compound; space group; system; functional; remark; conduction band minimum below the vacuum level [eV]
ordered ZrS1.75Se0.25; -; 2D sheet; HSE06; -; 5.09
InGa2Sb3; Cmc21; (110) surface, 4.3 Å film; HISS+SOC; -; 3.57
(11-20)-oriented ordered Ba0.5Sr0.5Cl2 surface; R-3m; 10.0 Å film; BLYP; -; 1.34
Bi2S2Se; -; neutral bismuth antisite on the sulfur site in a sheet, 35-atom cell; HISS; doubtful; 6.36